{"compound": "NiPd(11-20) surface", "space_group": "#156", "system": "slab thickness = 7.9 Å", "method": "HISS", "WF [eV]": 4.5}